Computed values

* amorphous indium gallium oxide (2:1 In:Ga) with one O replaced by N, O site, first-shell In at 2.08, 2.14, 2.15 and 2.40 Å in the undefected cell: r²SCAN (remark: a learned potential made the glass; not checked against measurements, and a related check on crystals missed; the RPA puts such levels lower in energy; one site in one model) (-/+) transition level below the conduction band 0.72 eV
* gas-phase dissociation SnF4(OMe2) → SnF3(OMe2) + F: r2SCAN-D4//ωB97X-D3(BJ) (remark: not checked against measurements) BDE(0 K) 4.71 eV
* pristine W(110), bis(ethylcyclopentadienyl)ruthenium adsorbed on a full inhibitor layer of 3-hexyne (bound by hexyne → C6H9* + ½ H2; 3.4 per nm²), less one molecule per cell,, 1.48 nm² surface unit cell, gas-phase pressure of 10 Pa: transition-state theory on r2SCAN+rVV10 (remark: not checked against measurements; with estimated vibrations) log10 of the equilibrium fractional coverage by the intact molecule at 250 °C, ignoring reactions -6.6
* an adatom of Ge on free-standing monolayer GeSe (puckered): HSE (remark: such values missed their lab check) (+/2+) double donor level above the valence band 0.14 eV, (+/2+) double donor level below the conduction band 1.77 eV, ε(+2/+1) vs. vacuum -4.97 eV
* HCl_ads on copper (111): r2SCAN+rVV10//rev-vdW-DF2 (remark: the same calculation in rev-vdW-DF2 missed its lab check on binding energies) ΔG_ads (harmonic approximation, 200 °C, 10 Pa) 0.65 eV, ΔG_ads (harmonic approximation, 300 °C, 10 Pa) 0.83 eV, ΔG_ads (harmonic approximation, 400 °C, 10 Pa) 1.01 eV
* gaseous IrH2F2⁺, rearranged, cation of: difluorodihydridoiridium: ωB97M-V//ωB97X-D3(BJ) multiplicity of the electronic ground state 3
* Si:ZrO2 in the antipolar Pbca phase, 6.25 cation% Si, lattice-matched to the polar phase's (111) plane under -2% biaxial strain, own minimum-energy orientation, cation disorder from a single Zr30Si2O64 SQS: r2SCAN+rVV10 (remark: not checked against measurements) shortest pseudocubic lattice parameter 5.005 Å, middle pseudocubic lattice parameter 5.070 Å, longest pseudocubic lattice parameter 5.201 Å
* C-covered Ir(111) surface (atomic C adlayer), slab cell with a surface area of 1.03 nm²: RPBE//rev-vdW-DF2 (remark: a forced packing, past saturation) average formation energy per adsorbate with respect to CH4 and H2 gases, 15.5 adsorbates/nm² 3.56 eV
* low quartz (silica), defect pair of an oxygen self-interstitial and hydrogen in an interstitial position, net spin moment: 1 μB for charge 0, 0 μB for charge -1, metastable defect configuration for charge 0: r²SCAN (remark: one vibration describes it poorly; such barriers missed their lab check, and real ones can be far lower) Eb (Marcus), electron capture, q = 0 1.44 eV
* amorphous oxide with a metal composition of In:Ga:Zn = 1:1:2, Ga atom (neighbours O at 1.78, 1.82, 1.87 and 2.03 Å; nearest metal Zn at 2.90 Å; 4.48 Å from the defect) at interstitial H (charge 0; as H on metal; nearest metals Zn at 1.6 Å, Zn at 2.1 Å, Zn at 2.8 Å, Zn at 3.2 Å and In at 3.3 Å): HSE06 on r2SCAN geometries (remark: a learned potential made the glass; the structure isn't a minimum in HSE06; this method's Ga and In couplings were 30 to 70% too small in two measured radicals; the isotropic part lacks core polarization; this form is never the stable one in HSE06) Fermi contact term of the ⁶⁹Ga nucleus 37.9 MHz, ⁶⁹Ga hyperfine tensor eigenvalue closest to zero 32.5 MHz, ⁶⁹Ga HFC tensor principal value of intermediate magnitude 33.4 MHz, ⁶⁹Ga hyperfine tensor eigenvalue of greatest magnitude 47.7 MHz
* N on O's site with added F near the interface of amorphous Al2O3 on amorphous InGaZnO4, 6.5 Å into the amorphous InGaZnO4 from interface 1: r²SCAN (remark: one site in one model; a metastable level in HSE06; the glass itself may hold the carrier; includes a wider rearrangement of the stack; an unsure charge correction; its depth differs with its charge; the same calculation in HSE06 missed its lab check) trap energy ET − EV for the +4/+3 transition, with respect to the a-InGaZnO4 valence band 1.45 eV
* O-transfer step from adsorbed RuO3 to the Ru(0001) surface, RuO3* → RuO2* + O*: harmonic transition-state theory on optB88-vdW//rev-vdW-DF2 (remark: the same calculation in rev-vdW-DF2 missed its lab check on barriers; the saddle has no imaginary mode on a rigid slab) log10 of the forward rate coefficient in s⁻¹ at 200 °C 9.2, log10 of the forward rate coefficient in s⁻¹ at 300 °C 9.9, log10 of the forward rate coefficient in s⁻¹ at 400 °C 10.3, log10 kb (s⁻¹ per site, unit coverages) at 300 °C 3.5, base-10 logarithm of the reactive sticking coefficient at 300 °C 0.0